Calculated properties

amorphous SiO2 with 4.1 OH per nm², reaction O-H* + SiH3(NSi2H6) → O-SiH3* + disilazane (first ligand exchange), 1.45 nm² cell | ωB97M-V//r2SCAN+rVV10 (remark: not checked against measurements; one patch of a glass that a learned potential made) | adsorption energy before reaction (negative if bound): -0.73 eV | E_rxn (separated products vs. separated reactants): -0.49 eV | best-site reaction energy including product desorption, from separated reactants to separated products (best of the sites found): -0.59 eV | ΔE_rxn from the separated reactants to the adsorbed products, prior to desorption: -1.10 eV | desorption energy E_des (gaseous product): 0.61 eV
amorphous InGaZnO4 cooled from the melt at 270 K/ps, O atom (neighbours Ga at 1.87 Å (which has 4 O), Ga at 2.04 Å (5 O), Zn at 2.24 Å (5 O), In at 2.25 Å (6 O), Zn at 2.48 Å (3 O); 3.72 Å from the defect) at an O vacancy (charge 0; the missing O was bonded to 1 In and 2 Zn; nearest metals Zn at 1.4 Å, In at 1.7 Å, Zn at 1.8 Å, In at 3.2 Å and Zn at 3.5 Å), 1 eV broadening, energy scale calibrated to ZnO's measured peak | r2SCAN with a full core hole (remark: not checked against measurements; a learned potential made the glass; the structure isn't a minimum in HSE06) | O K-edge absorption intensity at the top of peak 1 of 2 (as a cross section): 1.10 Mb | O K-edge absorption cross section at the 2nd of 2 peaks: 0.93 Mb
polar orthorhombic hafnium dioxide [#29], Fe interstitial, in the lowest form on its migration path | r2SCAN (remark: the supercell may bias an open shell's anisotropy; not checked against measurements) | lowest eigenvalue of the elastic dipole tensor in charge state 0 (positive for lattice expansion): 12.6 eV | middle principal value of the elastic dipole tensor Pij at q = 0 (positive = expands the crystal): 13.6 eV | elastic dipole tensor, max. principal value (q = 0, > 0 for expansion): 16.4 eV
the reaction Ru(acac)* + O* → Ru(CH3C(O)CHC(CH2)O)* + OH* on Ru(10-15), acac: acetylacetonate | harmonic transition-state theory on r2SCAN+rVV10//rev-vdW-DF2 (remark: the same calculation in rev-vdW-DF2 missed its lab check on barriers) | log10 of the forward rate constant in site⁻¹ s⁻¹ at 200 °C and unit coverages: -1.4 | log10 of the forward rate constant in site⁻¹ s⁻¹ at 300 °C and unit coverages: 1.0 | log10 of the forward rate constant in site⁻¹ s⁻¹ at 400 °C and unit coverages: 2.7 | log10(k_rev/s⁻¹) at 300 °C, per site at unit coverages: -1.7
Cl-terminated Si(100)-(2×1) (initially one Cl per dimer atom) with 1.7 Cl atoms per nm² replaced by F, recoil ejection of F from the surface, kick along the outward normal to the F atom, which has 1 F-Si bond to the surface and lies 0.44 Å below the highest atom, 1.18 nm² cell at 0 K, one trajectory after a recoil of 6.889 eV | r2SCAN molecular dynamics | perpendicular kinetic energy E⊥ of F at 6.74 fs: 5.21 eV | perpendicular kinetic energy E⊥ of F at 14.89 fs: 3.27 eV | perpendicular kinetic energy E⊥ of F at 25.29 fs: 1.91 eV | perpendicular kinetic energy E⊥ of F at 36.22 fs: 1.26 eV | perpendicular kinetic energy E⊥ of F at 52.19 fs: 0.86 eV | perpendicular kinetic energy E⊥ of F at 70.47 fs: 0.70 eV